Within PET-OMat-S+D3(BJ) (machine-learned potential), a 2D sheet of TlCl2Br in Cm, monoclinic (1-layer slab) is found to have an energy of formation of -0.85 eV per atom.

Within r²SCAN, Bi incorporated on the Ga sublattice (Bi_Ga) in TlSe-type InGaTe2 in I4/mcm, tetragonal (1 out of 8) is found to have a lattice constant a of 8.551 Å, a lattice constant c of 6.940 Å, a mean distance from the doped site to its 4 nearest neighbours of 2.996 Å and a change in volume per atom of 2.442 %.

Ba2SrCa intermetallic in P4mm, tetragonal was studied in OFR2, where its density of states within about 0.2 eV of the Fermi level equals 1.262 states/eV per atom and its mean Fermi velocity equals 2.081 10⁵ m/s.

Within HISS, TaWMo14 intermetallic in P4/mmm, tetragonal is found to have a density of states within about 0.4 eV of the Fermi level of 0.369 states/eV per atom.

Within TASK, a neutral Li vacancy (V_Li) in potassium sodium lithium sulfide (KNaLi2S2) in P4mm, tetragonal (24-atom supercell) is found to have a calculated widest gap near the Fermi level of 5.398 eV and a calculated gap between filled and empty levels of 0.000 eV.

Zr5AlPb2 in C2/c was studied in r2SCAN+SOC, where its density of states within about 0.4 eV of the Fermi level equals 0.884 states/eV per atom.

Within rVV10, La incorporated on the Ta sublattice (La_Ta) (site 1 of 2) in 1T'-tantalum ditelluride (1 out of 9) is found to have a substitution energy of -1.04 eV.

Within LDA, a (100) slab of IrCo4Al5 intermetallic in Cmmm, orthorhombic (8.1 Å thin film) is found to have a work function of 4.99 eV.

Ba3SrLa4N4Se4 in P1 was studied in PET-OMat-S (machine-learned potential), where its energy of formation equals -1.61 eV per atom.

Co substituting for Mn in MnPtPd2 in P4/mmm (1 in 8) was studied in PBEsol+DMFT, where its largest lasting moment of a d shell in the paramagnet equals 4.034 μB and its largest instantaneous moment of a d shell equals 4.125 μB.

Ag incorporated on the Zr sublattice (Ag_Zr) in CdI2-type zirconium ditelluride (1 out of 9) was studied in LDA, where its density of states within about 0.4 eV of the Fermi level equals 0.447 states/eV per atom.

Vanadium incorporated on the Nb sublattice (next to 13 Nb and 1 Pd) in Nb2Pd intermetallic in P4/nmm, tetragonal (1 out of 16) was studied in r²SCAN, where its lattice constant a equals 3.290 Å, its lattice constant c equals 9.323 Å, its mean distance from the doped site to its 14 nearest neighbours equals 2.997 Å and its change in volume per atom equals -1.075 %.